| formula | space group | case | functional | remark | result |
|---|---|---|---|---|---|
| the aqueous oxidation of the Si-Si bond of SiH2(OH)-SiH2F (a cluster model of silicon) by H2O2 | - | 3 further explicit waters, etchant at 1 mol/L, an alternative to the lowest path found, multistep oxidation | PBE0-D3(BJ)/SMD//B3LYP-D4 | this method missed its lab check | free energy of activation ΔG_act (25 °C, max. rise from reactants or any prior minimum) 79.8 kJ mol⁻¹ |
| the reaction Al(CH3)Cl2* → AlCl2* + CH3* on Ni(111) | - | - | harmonic transition-state theory on optB88-vdW//rev-vdW-DF2 | the same calculation in rev-vdW-DF2 missed its lab check on barriers; no saddle, as the path falls straight to the products | log10(k_rev/s⁻¹) at 300 °C, per site at unit coverages 9.7; reactive sticking coefficient at 300 °C (log10) 0.0 |
| diamond cubic Si | Fd3̄m, cubic | defect pair of germanium on a lattice site and nitrogen on a lattice site, charge +1, atom: Si with 1 N at 1.97 Å and 3 Si at 2.40 to 2.42 Å, 2.0 Å from the defect | r2SCAN ΔSCF | such values missed their lab check; one k-point can split like atoms by about 0.3 eV; the frozen core may make Si's shifts 10 to 20% too large | Si 2p core-level shift relative to the perfect crystal 1.39 eV; initial-state term of ΔEB(Si 2p) (defective minus perfect crystal) 1.39 eV; core-hole screening component of the silicon 2p XPS chemical shift vs. the defect-free crystal 0.00 eV |
| gas-phase dissociative ionization e⁻ + Ge(OEt) → Ge⁺ + OEt + 2 e⁻ | - | - | CCSD(T)//ωB97X-D3(BJ) | not checked against measurements; a structure keeps a stray imaginary mode | thermochemical threshold at 0 K 11.51 eV |
| tetragonal (P42/nmc) ZrO2 with Mg on 3.12% of the cation sites and compensating vacancies on 1.56% of the O sites | - | clamped to the polar phase's (111) plane at -2% biaxial strain, in its own lowest orientation, one quasi-random Zr31MgO63 cell | DFT-PBEsol | not checked against measurements | direction-averaged optical permittivity 5.48 |
| the aqueous cleavage of the Si-O bond of SiH3-OH by HF with H3O⁺ | - | 3 further explicit waters, etchant at 1 mol/L, its parts already together, associative path | r2SCAN-D4/SMD//B3LYP-D4 | this method missed its lab check | free energy of activation ΔG_act (25 °C, max. rise from reactants or any prior minimum) 44.3 kJ mol⁻¹; log10 of the reaction rate per bond in 1/s from the Eyring equation at 25 °C with the preassociated etchant complex at 1 M 5.0 |
| Al(C₂H₅)₂* + Ti(CH₃)Cl₃* -> Al(C₂H₅)₂Cl* + Ti(CH₃)Cl₂* on γ-TiAl(110) with Al termination | - | - | harmonic transition-state theory on optB88-vdW//rev-vdW-DF2 | the same calculation in rev-vdW-DF2 missed its lab check on barriers; a reactant or product has no intact minimum | log10(k_rev/s⁻¹) at 300 °C, per site at unit coverages 9.5 |
| BMe3 adsorbed on bare Ir(111) | - | non-dissociative adsorption, θ = 0.98 nm⁻² | rev-vdW-DF2 | the same calculation in r2SCAN+rVV10 missed its lab check; at best metastable, as a reacted form is lower in r2SCAN+rVV10 | E_slab+ads − E_slab − E_ads,free -0.32 eV |
| H-covered Ge(111) | - | loss peak (mostly the Ge-H stretch of GeH bonded to three Ge) in the infrared difference spectrum (after less before, reacting groups only, field normal to the surface, 20 cm-1 line width) of the step AsH3(g) + H* → AsH2* + H2(g) (at a surface Ge atom), 1.2 nm² cell | r2SCAN+rVV10 | not checked against measurements; this method's intensities are noisy on Si and Ge, and weak ones by twofold or more; the product may have lower forms | decrease in IR intensity per cell (single-line equivalent, matched by peak height) 27 km/mol |
| zinc-blende GaAs | F-43m | Ta on Ga's site, neutral, 2 unpaired electrons, 1e20 defects/cm³ | r2SCAN + T-matrix and Boltzmann transport | this method missed its lab check; leaves out scattering by the defect's spin or reorientation | phonon thermal conductivity at 200 K 36.2 W/(m·K); phonon thermal conductivity at 400 K 20.4 W/(m·K); phonon thermal conductivity at 600 K 14.2 W/(m·K) |
| neutral He atom interacting with a neutral Ta atom in vacuum | - | spin-polarized (unrestricted), lowest state found | scalar-relativistic MP2 | unlike r2SCAN's | net number of unpaired electrons at 0.4 Å 3; net number of unpaired electrons at 0.7 Å 1; net number of unpaired electrons at 0.8 Å 1; net number of unpaired electrons at 1.6 Å 3; net number of unpaired electrons at 1.8 Å 3 |
| adsorbed SiCl₂ on clean NiAl(110) | - | non-dissociative adsorption, θ = 1.08 nm⁻² | r2SCAN+rVV10 | - | slab deformation energy 0.20 eV; adsorbate deformation energy 0.00 eV; interaction energy of the deformed adsorbate and surface -2.92 eV; non-local van der Waals contribution to the adsorption energy -0.32 eV; zero-point energy change upon adsorption (ΔZPE) 0.04 eV; highest normal-mode wavenumber of the adsorbate in the harmonic approximation 524 cm⁻¹ |
| the reaction HI* → H* + I* on N/Ti-terminated TiN(100) | - | - | optB88-vdW//rev-vdW-DF2 | the same calculation in rev-vdW-DF2 missed its lab check; the saddle is mainly another motion than the bond's breaking | Ea from the adsorbed reactant 0.03 eV; energy of the activated complex relative to the reactant in the gas phase -0.40 eV |
| gaseous Pt(CO)3(NH3) | - | name: amminetricarbonylplatinum | binary-encounter-Bethe (BEB) theory on Hartree-Fock orbitals with an ωB97M-V threshold | not checked against measurements; Hartree-Fock's electronic state may differ from DFT's | Maxwell-averaged electron ionisation rate coefficient ⟨σv⟩ at Te = 2 eV 6.8e-16 m³/s; Maxwell-averaged electron ionisation rate coefficient ⟨σv⟩ at Te = 3 eV 4.2e-15 m³/s; Maxwell-averaged electron ionisation rate coefficient ⟨σv⟩ at Te = 5 eV 2.3e-14 m³/s; Maxwell-averaged electron ionisation rate coefficient ⟨σv⟩ at Te = 10 eV 1.1e-13 m³/s |
| O-vacancy defect in amorphous Ga₂O₃ | - | averaged over 24 O sites, each coordinated by 3 Ga | DFT-HSE06 | a learned potential made the glass; probably too shallow; leaves out levels buried in the valence band | filled Kohn-Sham defect level relative to the conduction band minimum, charge 0 -2.51 eV |
| a single H adatom on bare β-Si3N4(0001) | - | - | transition-state theory on HSE06//r2SCAN+rVV10 with r2SCAN+rVV10's prefactor | the same calculation in r2SCAN+rVV10 missed its lab check on barriers; the surface is metastable, as it has a lower form | jump rate per path along the easiest diffusion direction at 25 °C 2.4e-25 s⁻¹; jump rate per path along the easiest diffusion direction at 100 °C 9.6e-18 s⁻¹; jump rate per path along the easiest diffusion direction at 250 °C 4.6e-09 s⁻¹; jump rate per path along the easiest diffusion direction at 400 °C 0.00031 s⁻¹ |
| gas-phase reaction MoO(OtBu)4 → MoO(OtBu)3 + OtBu | - | - | ωB97M(2)//PBE0-D3(BJ) | not checked against measurements | reaction enthalpy for bond cleavage at 298 K 262.1 kJ mol⁻¹ |
| NaCl-type GaN with 33.3% Mg and 16.7% Ta substitution on the cation sublattice | - | unstressed, disorder represented by a single Ga₂₄Mg₁₆Ta₈N₄₈ quasirandom cell | r2SCAN+rVV10 | not checked against measurements | a lattice parameter 4.299 Å |
| Cu_i in amorphous Y₂Si₂O₇ | - | Fermi level in the centre of the gap | PBEsol on r2SCAN geometries | not checked against measurements; a learned potential made the glass | minimum-energy charge state q 1 e |
| cubic Cu₃Pd | Pm3̄m, cubic | coherent twin interface on the (111) plane | DFT-r2SCAN | rough | normal displacement across the fault (positive for expansion) -0.02 Å |
| bare W(110) surface | - | surface W atom (bonded to H and 10 W, and to Si of the adsorbate; level with the adsorbate-free surface's top heavy atom) beside reacted SiH2Cl2 (split into SiH2 (on W) and 2 × Cl (on W)), at a coverage of 0.88/nm² | r2SCAN on r2SCAN+rVV10 geometries | other products may be lower | ground-state QTAIM charge of W 0.12 e; net Bader charge of the core-ionized tungsten atom, core-hole charge included -0.53 e |
| a free-standing (101) film of 3 cation layers cut from polar orthorhombic (Pca21) HfO2 | - | polar axis c, bare, faces named by its polarization as cut | r2SCAN+rVV10 | not checked against measurements; the film left that phase as it relaxed, and what it became depends on the search | half the slab's total excess 2D stress along the 5.01 Å lattice vector (tensile positive) -1.08 N/m; surface excess stress per side of the slab, at right angles to the 5.01 Å cell axis (negative if compressive) 2.85 N/m; per-face excess shear stress magnitude along the 5.01 Å cell vector 0.33 N/m |
| intermediate of the gas-phase reaction HN(CH3)2 + Si(OCH3)(OSiH3)3 → CH3OH + Si(OSiH3)3(N(CH3)2) | - | singlet, whose only reacting bonds are the old H-N and the new Si-N; second reactant: a molecular model of a methoxy group; surface modeled: silica | PW6B95-D3(BJ)//ωB97X-D3(BJ) | not checked against measurements | ΔH_298 with respect to the isolated reactants 72.2 kJ mol⁻¹ |
| zinc-blende AsIn | F4̄3m, cubic | substitutional iridium on the indium site | DFT-HSE06 | - | dNN(Ir–As) at q = 0 2.38 Å; off-centre displacement of the Ir atom at charge 0 0.18 Å |